First-principles data

Sr2AlNbO6 in Fm-3m / DFT-r2SCAN / highest-frequency O NQR line 0.333 MHz
KBaCoH<sub>6</sub> in F-43m / DFT-r2SCAN / highest-frequency H NQR line 0.053 MHz
cesium lithium aluminum bromide (Cs2LiAlBr6) in Fm-3m / r²SCAN+rVV10 / highest-frequency Br NQR line 102 MHz
Ba<sub>2</sub>ScGeO<sub>6</sub> in Fm-3m / DFT-r2SCAN / highest-frequency O NQR line 0.862 MHz